Relaxed structures from a DFT study of these cases:
- C on O's site with added F near the interface of amorphous SiO2 on amorphous InGaZnO4
- C on O's site near the interface of amorphous SiO2 on amorphous InGaZnO4

They can include metastable forms and reference structures, such as a clean host or a free molecule. Learned potentials proposed many of the starting structures, and made any amorphous part.

A periodic cell (CGa20In20O149Si35Zn20, charge -2), relaxed in r2SCAN:
245
Lattice="11 0 0 0 11 0 0 0 26.3236" pbc="T T T"
O 6.909 4.513 0.009
Si 9.346 10.019 0.106
O 7.655 9.929 0.165
O 9.804 0.497 0.393
O 6.744 1.842 0.364
O 1.541 7.439 0.528
Zn 8.86 2.079 0.605
O 4.67 3.719 0.562
Zn 0.48 5.715 0.591
Ga 6.3 0.113 0.723
O 2.179 2.467 0.703
O 2.194 10.444 0.787
In 5.432 5.753 0.995
O 9.581 5.974 0.971
O 6.693 7.406 1.137
O 10.023 8.974 1.169
In 8.686 7.496 1.926
Zn 2.948 3.834 1.992
Ga 0.877 8.609 1.974
In 1.891 0.954 2.193
O 8.991 3.178 2.156
O 1.025 4.661 2.194
O 6.024 10.688 2.456
O 4.226 5.336 2.664
Zn 4.574 9.303 2.72
O 2.66 8.38 2.841
Ga 10.634 3.54 2.86
O 5.938 2.736 3.098
O 10.886 7.391 3.136
O 0.728 10.191 3.087
O 0.375 1.923 3.262
O 3.494 10.842 3.331
O 3.078 2.455 3.411
Zn 7.819 2.464 3.493
O 8.171 8.527 3.617
Ga 5.488 4.394 3.752
O 6.957 5.504 3.756
Zn 3.579 6.907 3.771
Zn 7.388 10.233 3.848
In 5.016 1.112 4.001
Zn 0.721 5.801 3.954
O 8.534 0.762 4.193
O 5.08 8.116 4.233
Ga 2.199 9.797 4.176
O 10.285 4.459 4.469
In 10.613 0.511 4.634
Zn 6.771 7.323 4.666
In 9.874 8.037 4.902
O 2.337 6.072 4.958
Ga 2.53 2.142 5.169
O 6.123 10.768 5.245
O 1.734 0.474 5.344
O 4.704 4.512 5.405
In 8.303 4.904 5.384
O 7.273 3.062 5.463
O 8.35 6.923 5.722
O 2.612 8.895 5.69
O 10.662 9.711 5.713
O 4.246 1.837 5.858
Zn 5.031 9.205 5.997
O 1.806 3.513 6.183
O 0.092 6.842 6.233
In 7.936 1.164 6.335
O 10.1 1.76 6.278
Zn 10.829 3.572 6.34
Ga 3.113 4.904 6.315
Ga 1.821 7.433 6.527
Ga 5.586 3.432 6.692
O 6.145 7.904 7.037
O 9.422 4.693 7.196
In 1.997 10.384 7.233
O 8.259 10.35 7.317
O 6.129 1.742 7.496
O 6.593 4.848 7.492
O 2.999 6.334 7.453
O 4.195 10.073 7.546
Ga 4.484 0.895 7.63
Zn 10.117 9.637 7.614
Ga 10.105 6.386 7.811
O 3.946 3.829 7.855
Ga 7.534 8.746 7.88
O 2.712 1.223 8.046
O 9.222 7.97 8.237
O 1.482 8.509 8.151
Zn 10.328 1.548 8.343
O 8.451 2.168 8.375
Zn 5.626 6.589 8.393
O 0.324 10.899 8.41
Ga 2.343 2.935 8.487
Ga 7.931 4.006 8.511
O 0.51 3.131 8.706
O 0.42 5.847 8.996
Ga 6.797 1.443 9.326
In 2.233 6.905 9.433
O 5.043 0.684 9.561
O 4.263 7.65 9.554
O 6.89 9.185 9.572
O 6.516 3.29 9.749
O 8.917 5.056 9.683
Zn 4.738 4.112 9.832
In 4.775 9.605 9.774
Ga 10.657 4.295 9.957
Zn 0.991 9.768 10.061
O 3.069 3.027 10.231
O 6.226 6.128 10.306
O 3.434 5.533 10.646
O 7.681 0.776 10.819
O 2.914 10.257 10.832
O 10.351 10.525 10.791
In 8.447 9.671 10.876
O 9.863 2.7 11.021
Ga 7.92 5.883 11.12
O 1.41 8.086 11.075
In 3.411 1.24 11.233
Ga 4.768 6.74 11.327
Zn 2.204 4.229 11.55
O 8.943 7.442 11.477
O 0.368 4.961 11.564
Ga 10.656 1.157 11.691
In 7.535 2.716 11.67
O 1.377 1.769 11.98
O 5.343 2.122 12.01
O 4.835 8.562 12.052
In 0.183 6.975 12.356
C 7.888 4.6 12.555
Zn 9.855 4.173 12.749
In 2.759 9.003 12.736
O 7.608 9.6 12.784
O 4.665 5.857 13.099
O 10.02 0.293 13.281
O 3.508 1.126 13.44
O 2.245 6.944 13.368
Zn 8.533 7.91 13.395
Si 5.075 1.592 13.546
O 2.547 4.263 13.466
O 10.354 8.59 13.492
Ga 5.832 9.281 13.541
Zn 7.949 0.325 13.614
O 1.401 10.196 13.732
O 5.94 0.206 13.754
Si 3.206 5.712 13.871
O 10.119 5.936 13.856
In 1.797 2.278 14.019
In 6.338 4.479 14.001
Si 10.833 10.048 13.995
O 10.743 2.933 14.061
O 8.187 2.096 14.204
O 6.858 7.881 14.445
O 5.337 2.776 14.576
O 4.156 9.226 14.558
Si 9.453 2.664 15.027
Si 9.746 5.619 15.383
O 3.429 5.761 15.485
O 9.078 4.149 15.621
O 10.313 10.152 15.555
O 6.304 5.564 15.712
Si 7.068 6.944 15.781
O 8.694 6.751 15.897
O 2.036 2.234 16.022
Si 4.058 9.805 16.082
O 0.131 5.675 16.205
O 9.842 1.664 16.257
O 5.416 10.64 16.348
O 2.771 10.719 16.402
Si 9.559 0.107 16.608
O 7.952 10.86 16.582
O 4.516 3.853 17.015
Si 3.673 5.213 16.981
Si 2.49 1.169 17.104
O 6.559 7.763 17.078
O 4.069 8.627 17.194
Si 6.548 0.259 17.288
O 6.367 1.866 17.389
O 2.208 4.969 17.674
Si 0.688 5.506 17.684
Si 5.028 2.632 17.904
Si 5.172 7.68 17.901
O 3.83 1.554 17.958
O 4.478 6.233 17.961
O 10.077 10.765 18.102
O 1.371 1.023 18.27
O 0.653 6.996 18.341
O 10.698 4.538 18.542
O 6.434 10.657 18.803
Si 0.001 0.717 19.024
O 10.116 2.049 19.312
O 5.413 3.174 19.396
O 5.643 8.186 19.383
O 2.651 8.143 19.697
Si 10.392 3.557 19.781
Si 1.223 7.379 19.782
Si 5.847 9.701 19.954
O 0.331 0.003 20.432
O 3.137 3.935 20.442
O 4.341 10.06 20.471
O 1.428 6.015 20.614
O 0.206 8.366 20.566
O 0.678 3.498 20.748
Si 4.726 3.865 20.661
O 9.144 4.097 20.693
O 5.202 5.402 20.873
Si 3.36 8.875 20.964
Si 1.821 4.544 21.12
O 6.757 9.8 21.28
Si 0.625 9.727 21.354
O 4.079 7.708 21.849
O 2.179 9.597 21.801
O 5.02 3.012 22.004
Si 5.027 6.424 22.11
Si 8.856 3.938 22.276
O 6.52 6.929 22.408
O 7.58 2.992 22.529
O 1.986 4.69 22.712
O 10.801 9.861 22.714
O 8.92 8.024 22.834
Si 6.754 10.347 22.822
O 6.073 0.816 22.915
Si 6.138 2.418 23
O 10.184 3.386 23.005
O 8.573 5.383 23.015
Si 7.885 6.857 23.225
O 8.327 10.59 23.172
O 4.422 5.563 23.373
Si 9.438 9.455 23.429
O 6.095 9.307 23.841
Si 2.972 5.036 23.928
O 5.808 2.904 24.508
Si 10.602 3.39 24.576
O 0.784 2.311 24.786
O 3.018 3.66 24.789
O 2.394 6.31 24.756
O 7.607 6.888 24.828
O 9.732 9.345 25.001
O 3.04 0.895 25.072
O 2.854 9.04 25.078
O 10.938 4.882 25.159
O 9.173 3.111 25.33
Si 2.287 2.328 25.416
In 8.724 5.211 25.633
Si 2.766 7.544 25.749
In 6.197 8.41 25.663
Si 3.203 10.452 25.863
Si 5.974 3.183 26.096
O 4.314 7.25 26.248
O 4.814 10.266 26.287

A periodic cell (CGa20In20O149Si35Zn20, charge +2), relaxed in r2SCAN:
245
Lattice="11 0 0 0 11 0 0 0 26.3236" pbc="T T T"
O 6.884 4.56 0.006
Si 9.327 10.102 0.109
O 4.735 10.304 0.108
O 7.633 9.986 0.197
O 6.733 1.917 0.422
O 9.782 0.565 0.482
Zn 8.87 2.171 0.548
O 1.562 7.488 0.513
O 4.645 3.766 0.574
Zn 0.453 5.807 0.564
Ga 6.288 0.178 0.722
O 2.147 2.523 0.719
O 2.077 10.418 0.812
In 5.411 5.82 0.914
O 9.547 6.049 0.982
O 6.622 7.512 1.174
O 10.018 9.052 1.171
Zn 3.037 3.889 1.947
In 8.623 7.601 1.87
Ga 0.939 8.756 1.863
O 9.13 3.258 2.138
In 1.899 1.017 2.175
O 1.109 4.767 2.193
O 6.072 10.835 2.501
Zn 4.632 9.414 2.647
O 4.348 5.432 2.7
O 2.748 8.479 2.824
Ga 10.753 3.639 2.857
O 0.022 7.501 3.08
O 0.745 10.267 3.15
O 6.071 2.883 3.218
Zn 7.913 2.474 3.344
O 3.517 10.969 3.317
O 0.527 2.062 3.381
O 3.202 2.583 3.447
Zn 3.717 7.028 3.732
O 8.202 8.58 3.669
Ga 5.604 4.554 3.801
Zn 7.441 10.325 3.829
O 7.066 5.67 3.92
Zn 0.874 5.942 3.87
In 5.048 1.246 3.994
Ga 2.274 9.852 4.129
O 8.582 0.879 4.211
O 5.174 8.281 4.242
O 10.425 4.545 4.516
In 10.66 0.633 4.652
Zn 6.887 7.457 4.831
In 10.02 8.205 4.76
O 2.47 6.169 4.968
Ga 2.559 2.217 5.141
In 8.476 4.965 5.336
O 6.229 10.963 5.282
O 1.745 0.583 5.422
O 4.838 4.629 5.489
O 7.324 3.241 5.7
O 2.682 9.056 5.705
O 10.516 9.883 5.775
O 4.248 1.873 5.922
O 8.672 6.975 5.854
Zn 5.094 9.391 5.923
O 0.272 7.064 6.112
In 7.908 1.248 6.323
O 10.092 1.867 6.329
O 1.885 3.569 6.289
Zn 10.869 3.653 6.334
Ga 3.194 4.971 6.268
Ga 1.995 7.54 6.495
Ga 5.714 3.565 6.77
O 6.26 7.994 6.877
In 2.015 10.497 7.25
O 9.451 4.818 7.34
O 3.283 6.463 7.41
Ga 10.048 6.664 7.468
Ga 4.542 0.962 7.639
O 6.141 1.884 7.643
Zn 9.997 9.88 7.633
O 4.315 10.132 7.583
O 8.113 10.558 7.576
O 3.985 3.894 7.89
O 6.488 4.954 7.896
Ga 7.539 8.81 7.927
Zn 5.321 6.652 7.967
O 1.703 8.61 8.196
O 2.788 1.228 8.268
Zn 10.344 1.642 8.333
O 9.264 8.141 8.295
Ga 2.393 3.005 8.393
O 8.506 2.292 8.512
O 0.33 10.977 8.48
O 0.576 3.203 8.735
Ga 8.006 4.11 8.682
O 0.523 6.136 8.681
Ga 6.899 1.47 9.372
In 2.382 6.967 9.391
Ga 10.914 4.691 9.595
O 4.522 7.555 9.592
O 5.101 0.707 9.697
Zn 4.852 4.002 9.744
O 6.888 8.99 9.657
In 4.829 9.602 9.738
O 9.108 4.935 9.975
Zn 0.962 9.627 9.96
O 6.686 3.334 10.061
O 3.114 3.044 10.241
O 3.582 5.508 10.55
O 2.865 10.118 10.714
O 7.738 0.623 10.793
In 3.142 1.123 10.88
In 8.398 9.563 10.94
O 10.358 10.265 10.907
O 1.527 7.995 11.113
O 0.584 5.006 11.304
O 9.732 2.541 11.542
O 6.409 6.04 11.464
Ga 4.623 6.767 11.465
Zn 2.466 4.285 11.573
Ga 8.775 5.579 11.677
O 9.196 7.346 11.732
Ga 10.515 0.866 11.819
In 7.705 2.42 11.885
O 1.223 1.594 11.968
O 4.735 8.542 12.079
C 6.901 5.19 12.256
O 5.693 2.393 12.354
In 0.269 6.976 12.418
Zn 0.01 3.67 12.64
In 2.712 9.075 12.754
O 7.583 9.451 12.876
O 3.586 0.918 12.976
O 4.306 5.806 13.155
O 9.869 0.036 13.44
Si 5.041 1.438 13.527
O 2.189 4.305 13.473
O 10.06 5.424 13.483
O 2.05 7.034 13.594
Zn 8.558 7.95 13.63
Ga 5.74 9.17 13.577
O 5.929 0.092 13.743
O 10.473 8.404 13.811
O 1.335 10.307 13.837
In 5.628 4.217 13.933
Zn 7.886 0.124 13.969
In 1.797 1.541 14.042
O 8.171 2.082 14.014
Si 2.893 5.697 14.005
O 10.866 2.59 14.205
Si 10.799 9.924 14.224
O 6.586 7.713 14.41
O 4.025 9.218 14.527
O 4.862 2.481 14.726
Si 9.438 2.529 14.972
Si 9.713 5.423 15.113
O 8.618 6.628 15.326
O 9.037 4.018 15.471
O 6.357 5.222 15.503
O 3.34 5.62 15.55
Si 6.954 6.673 15.613
O 10.345 10.081 15.776
O 2.087 1.895 15.966
O 0.02 5.655 16.019
Si 4.006 9.624 16.123
O 9.627 1.575 16.254
O 5.32 10.542 16.303
O 7.835 10.77 16.393
O 2.688 10.421 16.58
Si 9.432 0.038 16.706
O 4.313 3.686 17.066
Si 3.516 5.07 17.075
O 6.638 7.298 17.058
O 4.217 8.351 17.067
Si 6.455 0.159 17.245
Si 2.412 0.923 17.191
O 6.232 1.754 17.373
O 2.004 4.907 17.646
Si 0.503 5.507 17.574
Si 5.246 7.421 17.898
Si 4.891 2.487 17.963
O 4.417 6.043 18.014
O 3.722 1.368 18.051
O 1.17 0.881 18.217
O 0.513 7.002 18.199
O 9.79 10.791 18.241
O 10.479 4.57 18.414
O 6.483 10.495 18.713
Si 10.831 0.73 19.086
O 10.013 2.109 19.276
O 5.737 8.043 19.316
O 5.309 3.065 19.418
O 2.562 8.104 19.526
Si 1.103 7.402 19.647
Si 10.287 3.627 19.726
Si 5.856 9.575 19.89
O 4.318 9.941 20.258
O 3.11 4.067 20.423
O 0.121 8.44 20.404
O 0.193 0.071 20.501
O 1.284 6.064 20.525
O 0.633 3.561 20.604
Si 4.685 3.857 20.67
O 9.086 4.175 20.686
Si 3.295 8.812 20.797
O 5.293 5.352 20.854
Si 1.742 4.617 21.058
Si 0.569 9.725 21.301
O 6.687 9.759 21.252
O 2.149 9.579 21.639
O 4.016 7.644 21.679
O 4.931 3.016 22.028
Si 4.995 6.407 22.045
Si 8.801 3.988 22.27
O 6.442 6.983 22.44
O 7.522 3.044 22.512
O 1.878 4.738 22.662
O 10.824 9.764 22.712
Si 6.739 10.373 22.772
O 6.064 0.841 22.854
O 8.871 8.037 22.867
Si 6.094 2.439 22.986
O 10.153 3.448 22.976
O 8.502 5.412 23.053
O 8.326 10.607 23.072
Si 7.815 6.89 23.239
O 4.34 5.565 23.296
Si 9.421 9.475 23.407
Si 2.893 5.062 23.864
O 6.073 9.398 23.856
O 5.777 2.889 24.52
Si 10.564 3.444 24.547
O 2.349 6.344 24.714
O 0.723 2.348 24.809
O 2.951 3.698 24.764
O 7.545 6.932 24.853
O 9.691 9.458 24.994
O 2.981 0.922 25.142
O 2.841 9.087 25.072
O 10.9 4.926 25.17
O 9.118 3.175 25.283
Si 2.233 2.374 25.416
In 8.707 5.276 25.614
In 6.176 8.469 25.638
Si 2.754 7.571 25.691
Si 3.142 10.471 25.9
Si 5.951 3.226 26.088
O 4.309 7.279 26.172

A periodic cell (CGa20In20O149Si35Zn20, charge +2), relaxed in r2SCAN:
245
Lattice="11 0 0 0 11 0 0 0 26.3236" pbc="T T T"
O 6.896 4.551 0.017
Si 9.332 10.102 0.125
O 7.638 9.992 0.206
O 4.712 10.278 0.154
O 6.728 1.905 0.415
O 9.796 0.561 0.503
O 1.57 7.468 0.522
Zn 8.848 2.152 0.573
O 4.651 3.768 0.584
Zn 0.473 5.786 0.558
Ga 6.276 0.169 0.719
O 2.136 2.502 0.721
O 2.041 10.398 0.804
In 5.431 5.816 0.93
O 9.572 6.01 1.01
O 6.678 7.48 1.164
O 10.024 9.042 1.174
Zn 3.018 3.892 1.923
In 8.67 7.575 1.901
Ga 0.919 8.756 1.861
In 1.845 1.007 2.162
O 9.104 3.214 2.172
O 1.092 4.751 2.195
O 6.04 10.85 2.495
Zn 4.572 9.439 2.597
O 4.301 5.45 2.674
O 2.682 8.493 2.826
Ga 10.726 3.633 2.863
O 10.961 7.509 3.087
O 0.7 10.286 3.145
O 6.035 2.901 3.179
O 3.472 10.974 3.298
O 0.539 2.083 3.439
Zn 7.874 2.487 3.412
O 3.189 2.588 3.409
Zn 3.666 7.039 3.705
O 8.186 8.603 3.663
Ga 5.549 4.561 3.771
Zn 7.391 10.332 3.828
In 5.003 1.267 3.949
O 7.011 5.683 3.881
Zn 0.816 5.942 3.859
Ga 2.228 9.873 4.136
O 8.554 0.859 4.229
O 5.127 8.298 4.182
O 10.371 4.556 4.495
In 10.624 0.625 4.664
Zn 6.843 7.48 4.777
In 9.982 8.217 4.787
O 2.416 6.186 4.943
Ga 2.483 2.236 5.077
In 8.414 4.984 5.299
O 6.16 10.988 5.262
O 1.736 0.577 5.402
O 4.77 4.659 5.451
O 7.279 3.216 5.629
O 2.652 9.052 5.7
O 8.607 6.992 5.833
O 10.596 9.864 5.804
O 4.203 1.943 5.875
Zn 5.03 9.414 5.867
O 0.219 7.042 6.124
O 1.81 3.57 6.232
Ga 3.114 4.959 6.232
In 7.863 1.246 6.341
O 10.053 1.846 6.34
Zn 10.804 3.643 6.318
Ga 1.942 7.54 6.472
Ga 5.635 3.534 6.687
O 6.198 8.02 6.807
In 1.926 10.496 7.235
O 9.389 4.805 7.256
O 3.204 6.445 7.392
Ga 9.993 6.634 7.478
O 4.256 10.175 7.533
O 8.103 10.509 7.499
Ga 4.454 1.007 7.559
O 6.069 1.884 7.614
Zn 9.968 9.849 7.641
O 6.445 4.965 7.726
Zn 5.258 6.607 7.774
O 3.892 3.905 7.855
Ga 7.49 8.789 7.874
O 2.717 1.242 8.226
O 1.661 8.599 8.197
O 9.2 8.116 8.28
Zn 10.27 1.643 8.357
Ga 2.304 3.012 8.386
O 8.41 2.286 8.477
O 0.273 10.973 8.502
Ga 7.932 4.124 8.563
O 0.488 3.22 8.696
O 0.437 6.106 8.709
Ga 6.761 1.574 9.41
In 2.291 6.931 9.377
O 4.532 7.586 9.414
Ga 10.789 4.664 9.629
O 6.81 9.059 9.597
In 4.745 9.663 9.621
O 5.011 0.756 9.701
Zn 4.734 4.039 9.703
O 8.97 4.971 9.852
O 6.538 3.409 9.956
Zn 0.915 9.591 9.965
O 3.04 3.058 10.22
O 3.576 5.582 10.591
O 2.836 10.079 10.678
O 7.629 0.8 10.859
In 3.115 1.109 10.868
In 8.258 9.78 10.859
O 10.278 10.217 10.879
Ga 4.76 6.921 11.143
O 1.457 7.946 11.121
O 0.575 4.923 11.299
O 9.819 2.44 11.413
Zn 2.427 4.279 11.575
Ga 8.38 5.291 11.671
Ga 10.554 0.81 11.78
In 7.772 2.76 11.813
O 9.06 6.963 11.832
O 6.169 5.818 11.927
O 1.269 1.476 11.956
O 4.744 8.544 12.027
In 0.188 6.842 12.387
O 5.828 2.438 12.554
Zn 10.781 3.679 12.621
In 2.697 8.973 12.743
O 7.604 9.371 12.792
O 3.635 0.948 12.951
C 5.604 5.339 12.999
O 4.457 5.919 13.18
O 9.861 0.04 13.422
Si 5.097 1.356 13.539
O 2.468 4.209 13.486
O 2.142 6.91 13.528
Zn 8.548 7.824 13.52
Ga 5.793 9.087 13.545
O 5.976 10.989 13.649
O 10.365 5.363 13.694
O 10.454 8.385 13.682
Zn 7.903 0.182 13.765
O 1.332 10.251 13.802
In 1.821 1.516 14.01
Si 2.963 5.625 14.072
O 8.137 2.172 14.194
O 10.87 2.538 14.165
Si 10.783 9.878 14.169
O 6.661 7.616 14.41
In 6.298 3.653 14.539
O 4.089 9.152 14.516
O 4.996 2.147 14.929
Si 9.523 2.517 15.064
Si 9.881 5.421 15.235
O 8.746 6.608 15.392
O 9.183 4.009 15.613
O 3.441 5.653 15.593
Si 7.102 6.679 15.688
O 10.345 10.002 15.729
O 6.52 5.209 15.758
O 2.113 1.904 15.932
Si 4.082 9.608 16.104
O 0.159 5.67 16.163
O 9.752 1.51 16.29
O 5.407 10.508 16.3
O 2.767 10.436 16.514
O 7.9 10.751 16.485
Si 9.501 10.968 16.717
O 4.429 3.698 17.048
Si 2.477 0.927 17.144
Si 3.638 5.091 17.118
O 6.726 7.418 17.067
O 4.254 8.36 17.099
Si 6.511 0.148 17.271
O 6.31 1.757 17.393
O 2.148 4.937 17.738
Si 0.627 5.497 17.698
Si 5.332 7.467 17.914
O 3.781 1.375 18.011
Si 4.955 2.482 17.968
O 4.567 6.052 18.03
O 1.26 0.867 18.198
O 9.924 10.706 18.237
O 0.568 6.988 18.321
O 10.616 4.513 18.488
O 6.472 10.531 18.761
Si 10.934 0.678 19.077
O 10.094 2.044 19.284
O 5.788 8.066 19.349
O 5.338 3.065 19.428
O 2.603 8.071 19.636
Si 10.364 3.551 19.771
Si 1.143 7.377 19.77
Si 5.881 9.593 19.936
O 4.344 9.932 20.332
O 3.144 4.065 20.436
O 0.323 0.04 20.494
O 0.165 8.412 20.529
O 1.295 6.018 20.619
O 0.687 3.485 20.685
Si 4.716 3.849 20.687
O 9.132 4.101 20.688
O 5.331 5.338 20.892
Si 3.341 8.797 20.891
Si 1.78 4.568 21.115
O 6.726 9.769 21.29
Si 0.632 9.728 21.369
O 2.2 9.556 21.747
O 4.071 7.63 21.761
O 4.944 2.992 22.036
Si 5.047 6.385 22.095
Si 8.829 3.967 22.273
O 7.529 3.054 22.528
O 6.495 6.973 22.465
O 1.938 4.681 22.711
O 10.846 9.84 22.753
Si 6.759 10.376 22.811
O 6.078 0.839 22.893
O 8.919 8.055 22.868
Si 6.107 2.438 23.005
O 10.163 3.41 22.994
O 8.567 5.415 23.017
O 8.34 10.619 23.118
Si 7.885 6.885 23.237
O 4.399 5.534 23.345
Si 9.447 9.494 23.43
Si 2.949 5.026 23.907
O 6.085 9.396 23.887
O 5.781 2.902 24.529
Si 10.576 3.42 24.562
O 2.392 6.306 24.749
O 0.739 2.325 24.806
O 2.99 3.66 24.798
O 7.617 6.918 24.851
O 9.705 9.453 25.016
O 2.844 9.061 25.08
O 2.99 0.893 25.151
O 10.915 4.906 25.173
O 9.135 3.157 25.31
Si 2.243 2.344 25.421
In 8.727 5.255 25.64
In 6.227 8.439 25.649
Si 2.774 7.55 25.713
Si 3.131 10.444 25.912
Si 5.954 3.224 26.099
O 4.331 7.283 26.201

A periodic cell (CGa20In20O149Si35Zn20, charge +2), relaxed in r2SCAN:
245
Lattice="11 0 0 0 11 0 0 0 26.3236" pbc="T T T"
O 6.881 4.543 0.011
Si 9.328 10.071 0.09
O 4.72 10.286 0.137
O 7.634 9.966 0.2
O 9.804 0.534 0.427
O 6.742 1.903 0.445
Zn 8.899 2.132 0.48
Zn 0.463 5.801 0.533
O 1.558 7.48 0.515
O 4.649 3.742 0.591
Ga 6.283 0.157 0.714
O 2.142 2.507 0.73
O 2.061 10.402 0.836
In 5.405 5.795 0.939
O 9.56 6.05 0.963
O 6.612 7.491 1.176
O 10.018 9.045 1.174
In 8.619 7.584 1.851
Ga 0.925 8.757 1.853
O 9.144 3.304 2.016
Zn 3.033 3.876 1.957
In 1.901 1.014 2.197
O 1.122 4.774 2.17
O 6.061 10.84 2.499
Zn 4.633 9.41 2.644
O 4.323 5.426 2.72
Ga 10.75 3.648 2.795
O 2.755 8.47 2.813
Zn 7.877 2.518 3.145
O 0.012 7.513 3.083
O 6.042 2.905 3.234
O 0.723 10.252 3.189
O 0.475 2.055 3.322
O 3.516 10.954 3.349
O 3.182 2.554 3.453
O 8.171 8.585 3.622
Ga 5.575 4.567 3.847
Zn 0.876 5.95 3.843
Zn 3.701 7.025 3.755
Zn 7.497 10.361 3.764
O 7.04 5.686 3.87
In 5.042 1.25 3.999
O 8.568 0.98 4.091
Ga 2.271 9.82 4.111
O 5.158 8.291 4.269
O 10.41 4.555 4.449
In 10.64 0.68 4.651
In 9.987 8.251 4.734
Zn 6.887 7.471 4.803
O 2.431 6.203 4.984
Ga 2.57 2.232 5.18
In 8.476 4.972 5.253
O 6.295 10.98 5.259
O 1.686 0.629 5.46
O 4.822 4.683 5.539
O 7.286 3.316 5.725
O 2.589 9.09 5.715
O 10.043 10.013 5.736
O 8.647 6.972 5.813
O 4.276 1.9 5.939
Zn 5.13 9.413 5.918
O 0.228 7.183 6.114
In 7.877 1.287 6.173
O 1.836 3.616 6.191
O 10 1.914 6.344
Zn 10.869 3.67 6.273
Ga 3.141 4.991 6.302
Ga 1.963 7.571 6.517
Ga 5.677 3.559 6.798
O 6.286 8.019 6.91
O 9.435 4.823 7.26
In 2.087 10.56 7.286
O 3.24 6.512 7.419
Ga 10.01 6.684 7.438
O 4.307 10.139 7.515
O 6.203 1.912 7.639
Ga 4.62 0.95 7.693
Zn 10.033 9.925 7.655
O 7.95 10.71 7.77
O 3.898 3.964 7.899
Zn 5.242 6.75 7.966
Ga 7.522 8.826 8.01
O 6.39 4.846 8.085
O 9.264 8.216 8.236
O 1.659 8.696 8.22
O 2.877 1.257 8.314
O 0.329 0.067 8.431
Zn 10.355 1.738 8.364
Ga 2.455 2.992 8.6
Ga 8.062 4.151 8.636
O 0.482 6.195 8.645
O 8.504 2.355 8.695
O 0.634 3.256 8.806
Ga 7.197 0.939 9.076
In 2.283 7.078 9.436
O 5.312 0.571 9.568
Ga 10.929 4.765 9.615
O 4.446 7.56 9.587
Zn 4.804 4.411 9.687
O 9.119 5.117 9.83
O 6.951 8.881 9.754
In 4.888 9.538 9.856
Zn 1.078 9.777 10.021
O 3.337 3.082 10.326
O 3.249 5.645 10.635
O 7.871 0.419 10.693
O 6.922 3.694 10.67
O 2.988 10.229 10.757
O 5.956 5.663 10.892
O 10.476 10.311 10.944
In 8.549 9.452 11.041
In 3.558 1.185 11.072
O 1.497 8.107 11.193
O 0.524 4.998 11.35
Ga 8.442 5.805 11.427
O 9.728 2.437 11.521
Ga 4.543 6.727 11.501
Zn 2.355 4.199 11.605
C 6.774 4.735 11.591
O 9.19 7.414 11.699
In 7.7 2.1 11.849
Ga 10.687 0.882 11.903
O 1.37 1.696 11.979
O 5.598 1.799 12.094
O 4.753 8.519 12.096
In 0.278 6.942 12.466
Zn 10.672 3.753 12.607
In 2.724 9.123 12.805
O 7.606 9.435 12.93
O 3.567 0.777 13.215
O 4.381 5.768 13.172
O 9.887 0.026 13.462
O 2.326 4.162 13.539
O 10.023 5.471 13.548
Si 5.083 1.298 13.571
O 2.088 6.901 13.571
Ga 5.758 9.104 13.629
In 5.878 4.239 13.667
Zn 8.571 7.927 13.735
O 10.464 8.383 13.823
O 1.337 10.282 13.835
In 1.89 1.898 14.04
O 8.149 2.041 13.993
Si 2.974 5.611 14.03
O 5.957 10.988 13.98
Zn 7.921 0.05 14.098
O 10.826 2.633 14.167
Si 10.825 9.908 14.234
O 6.631 7.644 14.408
O 5.064 2.566 14.531
O 4.04 9.11 14.579
Si 9.412 2.509 14.96
Si 9.708 5.4 15.165
O 6.388 5.143 15.385
O 9.017 3.986 15.491
O 8.627 6.602 15.456
O 3.359 5.596 15.589
Si 6.951 6.589 15.62
O 10.347 10.034 15.788
O 2.106 1.91 16.004
O 0.035 5.594 16.049
O 9.622 1.532 16.223
Si 3.979 9.541 16.167
O 5.314 10.404 16.428
O 7.842 10.719 16.409
O 2.682 10.394 16.58
Si 9.445 0.001 16.709
O 4.335 3.614 17.049
O 6.553 7.201 17.047
Si 3.525 4.993 17.088
O 4.121 8.256 17.114
Si 2.414 0.894 17.192
Si 6.467 0.084 17.288
O 6.227 1.679 17.383
Si 0.527 5.452 17.593
O 2.013 4.815 17.662
Si 5.189 7.349 17.921
Si 4.896 2.429 17.974
O 3.72 1.319 18.074
O 4.398 5.952 18.071
O 1.167 0.85 18.216
O 0.558 6.951 18.211
O 9.789 10.768 18.248
O 10.482 4.542 18.436
O 6.55 10.454 18.771
Si 10.834 0.7 19.091
O 10.015 2.077 19.289
O 5.724 8 19.314
O 5.312 3.027 19.424
O 2.582 8.075 19.549
Si 10.286 3.594 19.737
Si 1.129 7.363 19.66
Si 5.872 9.523 19.908
O 4.338 9.912 20.277
O 3.109 4.011 20.444
O 0.14 8.403 20.409
O 0.196 0.037 20.506
O 1.31 6.032 20.549
O 0.628 3.532 20.622
Si 4.687 3.817 20.676
O 9.074 4.142 20.687
Si 3.308 8.79 20.816
O 5.284 5.318 20.868
Si 1.746 4.577 21.073
Si 0.578 9.693 21.303
O 6.69 9.687 21.283
O 4.021 7.62 21.705
O 2.157 9.56 21.651
O 4.942 2.983 22.039
Si 4.992 6.375 22.057
Si 8.801 3.953 22.27
O 6.44 6.947 22.45
O 7.532 3.001 22.527
O 1.88 4.699 22.679
O 10.825 9.729 22.713
Si 6.736 10.332 22.786
O 6.068 0.803 22.859
O 8.873 7.995 22.852
Si 6.1 2.401 22.995
O 10.169 3.425 22.955
O 8.499 5.374 23.06
O 8.322 10.563 23.092
Si 7.818 6.853 23.238
O 4.341 5.537 23.314
Si 9.422 9.429 23.402
Si 2.893 5.037 23.877
O 6.055 9.376 23.878
O 5.782 2.848 24.534
Si 10.571 3.429 24.526
O 2.345 6.323 24.724
O 0.723 2.332 24.812
O 2.955 3.679 24.786
O 7.554 6.908 24.854
O 9.684 9.39 24.992
O 2.836 9.072 25.089
O 2.972 0.9 25.162
O 9.111 3.161 25.237
O 10.899 4.906 25.16
Si 2.228 2.356 25.429
In 8.706 5.247 25.615
In 6.173 8.428 25.64
Si 2.753 7.551 25.698
Si 3.13 10.452 25.921
Si 5.952 3.206 26.097
O 4.304 7.252 26.182
